Task: estimate the r2SCAN result for the (010) surface of Pd3AgTe (P21/m) (7.1 Å film).
Answer: average DOS within approximately ±0.2 eV of the Fermi level 0.501 states/eV per atom

Q: What does r2SCAN+SOC give for the (110) surface of YB6 (Pm-3m) (14.4 Å film)?
A: The average DOS within approximately ±0.2 eV of the Fermi level is 0.173 states/eV per atom.

Task: estimate the HSE12s result for the (100) facet of ScRhPtIn (I-4m2) (10.7 Å slab).
Answer: average DOS within approximately ±0.2 eV of the Fermi level 0.345 states/eV per atom

Q: What does r2SCAN+SOC give for the (100) facet of Pd3Au3Cu2 (Immm) (7.8 Å slab)?
A: The average DOS within approximately ±0.2 eV of the Fermi level is 0.467 states/eV per atom.

Q: What does r2SCAN+D3(BJ)-ATM give for the (110) facet of VAgAl2 (P4/mmm) (5.8 Å slab) (remark: doubtful)?
A: The average DOS within approximately ±0.2 eV of the Fermi level is 0.518 states/eV per atom, the spin polarization ratio near the Fermi energy is -15.86 % and the maximum local spin moment is 1.980 Bohr magnetons.

Task: estimate the SOGGA result for MgAg2Cu (Fm-3m).
Answer: average DOS within approximately ±0.2 eV of the Fermi level 0.301 states/eV per atom and average electron speed at the Fermi level 12.12 10⁵ m/s

Q: What does r2SCAN give for the (001) facet of La2PtPd2 (Immm) (12.1 Å slab)?
A: The average DOS within approximately ±0.2 eV of the Fermi level is 0.679 states/eV per atom.

Task: estimate the r2SCAN result for the (010) surface of La6PtSe5 (C2/m) (19.1 Å film).
Answer: average DOS within approximately ±0.2 eV of the Fermi level 0.648 states/eV per atom

Q: What does PBEsol give for the (110) surface of Zr2AuZn (P4/mmm) (4.4 Å film)?
A: The average DOS within approximately ±0.2 eV of the Fermi level is 1.950 states/eV per atom.

Task: estimate the r2SCAN result for the (100) facet of LaMnTiGe2 (I-4m2) (8.1 Å slab) (remark: doubtful).
Answer: average DOS within approximately ±0.2 eV of the Fermi level 0.487 states/eV per atom, spin polarization ratio near the Fermi energy -40.42 % and maximum local spin moment 3.547 Bohr magnetons

Task: estimate the rev-vdW-DF2 result for the (001) facet of rock salt tantalum(IV) carbide (Fm-3m) (4.4 Å slab).
Answer: average DOS within approximately ±0.2 eV of the Fermi level 0.389 states/eV per atom

Q: What does r2SCAN give for the (100) surface of Ge2Te2S (Cmc21) (3.8 Å film)?
A: The average DOS within approximately ±0.2 eV of the Fermi level is 0.371 states/eV per atom.

Q: What does r2SCAN give for the (110) facet of Ti4Nb3 (I4/mmm) (4.6 Å slab)?
A: The average DOS within approximately ±0.2 eV of the Fermi level is 1.391 states/eV per atom.

Task: estimate the HSE06 result for Au4Ag4Sn (I4/mmm) (remark: doubtful).
Answer: average DOS within approximately ±0.2 eV of the Fermi level 0.195 states/eV per atom

Q: What does r2SCAN+SOC give for the (10-10) facet of Zr2TiAl3 (P6_3/mmc) (4.7 Å slab)?
A: The average DOS within approximately ±0.2 eV of the Fermi level is 1.208 states/eV per atom.

Q: What does r2SCAN give for the (100) facet of CoPt2 (I4/mmm) (5.4 Å slab)?
A: The average DOS within approximately ±0.2 eV of the Fermi level is 0.685 states/eV per atom, the spin polarization ratio near the Fermi energy is -19.72 % and the maximum local spin moment is 2.305 Bohr magnetons.

Q: What does HISS give for Y3CTe (Cmcm)?
A: The average DOS within approximately ±0.2 eV of the Fermi level is 0.481 states/eV per atom.

Q: What does rev-vdW-DF2 give for a two-dimensional (2D) nanosheet of MoReS4 (Pmmn) (1 layer thick)?
A: The average DOS within approximately ±0.2 eV of the Fermi level is 0.514 states/eV per atom.

Q: What does r2SCAN give for the (110) facet of HfPdAgAl (F-43m) (11.4 Å slab)?
A: The average DOS within approximately ±0.2 eV of the Fermi level is 0.505 states/eV per atom.

Q: What does PBEsol give for the (100) facet of VMo (Pmmn) (9.2 Å slab)?
A: The average DOS within approximately ±0.2 eV of the Fermi level is 1.059 states/eV per atom.

Q: What does MGGAC give for the (110) surface of Ru2PtNiAl4 (P4mm) (10.6 Å film)?
A: The average DOS within approximately ±0.2 eV of the Fermi level is 0.434 states/eV per atom.

Task: estimate the r2SCAN result for the (001) facet of FeAl (iron monoaluminide) (Imma) (4.1 Å slab).
Answer: average DOS within approximately ±0.2 eV of the Fermi level 0.564 states/eV per atom, spin polarization ratio near the Fermi energy -39.25 % and maximum local spin moment 2.751 Bohr magnetons

Q: What does r2SCAN give for SrMgAuAg (R3m)?
A: The average DOS within approximately ±0.2 eV of the Fermi level is 0.431 states/eV per atom and the average electron speed at the Fermi level is 7.796 10⁵ m/s.

Q: What does HSE06 give for Ni2AuZn (Pmmn)?
A: The average DOS within approximately ±0.2 eV of the Fermi level is 0.354 states/eV per atom.